r2SCAN predicts that Sn₂Mg₆Ca₃Si₃ (space group #176) has a V/N of 23 Å^3/atom. HSE06 predicts that Pt₃Na₂Sb₂O₁₂ (space group #2) has a calculated smallest direct band-gap energy E_g,dir of 2.12 eV. HSE06 predicts that hauerite (manganese disulfide) has a calculated smallest direct band-gap energy E_g,dir of 2.40 eV. r2SCAN+rVV10 gives LaPbNaTe₃ (space group #44) a K_0 of 36 GPa. r2SCAN+rVV10 predicts that SnTiRu₂ (space group #139) has a r2SCAN Boltzmann-transport lattice thermal conductivity κ_l along the best-conducting direction at 300 K of 18.19 W/m·K and an increase in lattice thermal conductivity on isotopic purification at 300 K (dispersion-corrected r2SCAN) of 17.9 %. r2SCAN+rVV10 gives a (110)-oriented surface of chalcopyrite lithium gallium telluride an ionization potential (IP) of 5.8 eV. a thermal average over PBEsol's bands (fitted to HSE06's, with spin-orbit coupling) predicts that Ag₃GeF₇ (space group #8) has a conductivity effective mass of holes from the HSE06 band structure of 5.185 m0. a learned potential, harmonic, on a structure that the potential relaxed and DFT didn't gives LaAg6Cd5 (space group I41/a) (element: La) a frequency of the softest zone-centre optic mode with a machine-learning interatomic potential (negative when imaginary) of 35 cm^-1, an ω_max(Γ) (MLIP, no LO-TO splitting) of 179 cm^-1, a MLIP-predicted frequency of the softest cell-doubling mode (negative for an unstable mode) of 14 cm^-1, a MLIP minimum phonon frequency ω_min (negative if imaginary, otherwise 0) of 0 cm^-1, a phonon ω_max (MLIP) of 181 cm^-1 and a ⟨ω_ph⟩ (ML potential) of 101 cm^-1. r2SCAN gives Rb₃Ca₂W₂O₁₂As (space group #15) a V/N of 18 Å^3/atom. HSE06 gives AuBa₂P (space group #63) a calculated E_gap of 0.0 eV. r2SCAN predicts that Al₁₂AuY₄ (space group #229) has an E_f of -0.5 eV per atom. HSE06 predicts that Rb₆Si₈O₁₉ (space group #5) has a calculated E_gap of 5.3 eV.